Computed values

The recoil ejection of HfCl4 from the surface of a-HfO2 with each replaced O exchanged for 2 Cl, 7.5 per nm², starting from the bare surface (HfCl4 kicked as a unit along the outward surface normal, shared ligands included, bound by 2 Hf-Cl and 1 Cl-Hf bonds, Hf 1.39 Å below the topmost atom, 1.19 nm² supercell, T = 0 K, one 5.693 eV recoil trajectory) was studied in r2SCAN molecular dynamics (remark: a learned potential made the glass), where its restoring force on the HfCl4 group at t = 602.02 fs equals 0.00 eV/Å and its restoring force on the HfCl4 group at t = 671.02 fs equals 0.05 eV/Å.